Simulation summary

trigonal ordered Sn0.5Ge0.5S0.5Se1.5 [#156] / PET-MAD-S 1.6+D3(BJ) (machine-learned potential) / G_Hill 17.51 GPa / Young's modulus E in the Hill approximation 45.76 GPa / elastic stiffness c11 107.6 GPa / elastic stiffness c12 51.81 GPa / elastic stiffness c13 13.09 GPa / elastic stiffness c33 41.41 GPa
CuCd5O6 [P31m] / MACE-MPA-0 (machine-learned potential) / G_Hill 15.96 GPa / Young's modulus E in the Hill approximation 45.34 GPa / elastic stiffness c11 121.3 GPa / elastic stiffness c12 90.74 GPa / elastic stiffness c13 80.39 GPa / elastic stiffness c33 109.7 GPa
hexagonal BiAuBa [#194] / GGA-PBEsol / G_Hill 24.29 GPa / Young's modulus E in the Hill approximation 61.81 GPa / elastic stiffness c11 104.1 GPa / elastic stiffness c12 52.43 GPa / elastic stiffness c13 21.69 GPa / elastic stiffness c33 50.17 GPa
IrCo [Pm] / PET-OMat-S (machine-learned potential) / G_Hill 138.7 GPa / Young's modulus E in the Hill approximation 341.0 GPa / isotropic Poisson ratio (VRH) 0.229 / longitudinal wave velocity of the polycrystalline aggregate 4.946 km s⁻¹ / v_t (polycrystal) 2.931 km s⁻¹ / Debye temperature from elastic wave velocities 411.9 K
orthorhombic Hf2PbBaO6 [#38] / SevenNet-0 (machine-learned potential) / G_Hill 75.27 GPa / Young's modulus E in the Hill approximation 192.4 GPa / isotropic Poisson ratio (VRH) 0.278 / longitudinal wave velocity of the polycrystalline aggregate 5.213 km s⁻¹ / v_t (polycrystal) 2.892 km s⁻¹ / Debye temperature from elastic wave velocities 391.4 K
orthorhombic zirconium germanate (ZrGeO4) [#65] / SevenNet-l3i5 (machine-learned potential) / G_Hill 98.55 GPa / Young's modulus E in the Hill approximation 254.6 GPa / isotropic Poisson ratio (VRH) 0.292 / longitudinal wave velocity of the polycrystalline aggregate 7.831 km s⁻¹ / v_t (polycrystal) 4.247 km s⁻¹ / Debye temperature from elastic wave velocities 624.3 K
monoclinic ordered Hf0.125Zr0.875N [#12] / MACE-MPA-0 (machine-learned potential) / G_Hill 128.2 GPa / Young's modulus E in the Hill approximation 329.0 GPa / isotropic Poisson ratio (VRH) 0.283 / longitudinal wave velocity of the polycrystalline aggregate 7.314 km s⁻¹ / v_t (polycrystal) 4.022 km s⁻¹ / Debye temperature from elastic wave velocities 580.3 K
vacancy-ordered double perovskite rubidium hexachlorozirconate [#225] / BLYP / G_Hill 5.29 GPa / Young's modulus E in the Hill approximation 13.66 GPa / elastic stiffness c11 17.08 GPa / elastic stiffness c12 7.82 GPa / elastic stiffness c44 5.78 GPa
monoclinic NiZrHf2Si4 [#6] / PET-OMat-S (machine-learned potential) / G_Hill 53.13 GPa / Young's modulus E in the Hill approximation 139.8 GPa / isotropic Poisson ratio (VRH) 0.316 / longitudinal wave velocity of the polycrystalline aggregate 5.003 km s⁻¹ / v_t (polycrystal) 2.596 km s⁻¹ / Debye temperature from elastic wave velocities 341.1 K
CaZnO2 [C2/m] / MACE-MPA-0 (machine-learned potential) / G_Hill 52.26 GPa / Young's modulus E in the Hill approximation 135.5 GPa / isotropic Poisson ratio (VRH) 0.296 / longitudinal wave velocity of the polycrystalline aggregate 6.228 km s⁻¹ / v_t (polycrystal) 3.349 km s⁻¹ / Debye temperature from elastic wave velocities 483.0 K
tetragonal MnCrTl2Cl6 [#123] / PET-OMat-S (machine-learned potential) / G_Hill 15.72 GPa / Young's modulus E in the Hill approximation 41.13 GPa / elastic stiffness c11 56.72 GPa / elastic stiffness c12 25.53 GPa / elastic stiffness c13 24.09 GPa / elastic stiffness c33 60.10 GPa
Ni12Sn3Sb [Pmm2] / MACE-MPA-0 (machine-learned potential) / G_Hill 53.99 GPa / Young's modulus E in the Hill approximation 146.1 GPa / isotropic Poisson ratio (VRH) 0.353 / longitudinal wave velocity of the polycrystalline aggregate 4.995 km s⁻¹ / v_t (polycrystal) 2.383 km s⁻¹ / Debye temperature from elastic wave velocities 340.2 K
HfTi2TaSi8 [Pm] / PET-OMAD-S (machine-learned potential) / G_Hill 91.32 GPa / Young's modulus E in the Hill approximation 225.0 GPa / isotropic Poisson ratio (VRH) 0.232 / longitudinal wave velocity of the polycrystalline aggregate 6.361 km s⁻¹ / v_t (polycrystal) 3.759 km s⁻¹ / Debye temperature from elastic wave velocities 507.8 K
cinnabar-type cadmium telluride [#154], on the lattice of HgTe / r²SCAN / G_Hill 17.33 GPa / Young's modulus E in the Hill approximation 45.01 GPa / elastic stiffness c11 56.99 GPa / elastic stiffness c12 21.98 GPa / elastic stiffness c13 28.93 GPa / elastic stiffness c33 63.58 GPa [observed: unstrained CdTe (F-43m): shear modulus = 14.2 GPa; unstrained CdTe (zincblende, F-43m): Young's modulus = 37 GPa]
Pt7Sb [Fm-3m] / GGA-PBEsol / G_Hill 42.62 GPa / Young's modulus E in the Hill approximation 121.0 GPa / elastic stiffness c11 295.3 GPa / elastic stiffness c12 231.2 GPa / elastic stiffness c44 51.60 GPa / isotropic Poisson ratio (VRH) 0.420
Li6O2ClI [P4/mmm] / MACE-MPA-0 (machine-learned potential) / G_Hill 29.53 GPa / Young's modulus E in the Hill approximation 72.38 GPa / elastic stiffness c11 78.02 GPa / elastic stiffness c12 35.98 GPa / elastic stiffness c13 28.70 GPa / elastic stiffness c33 58.85 GPa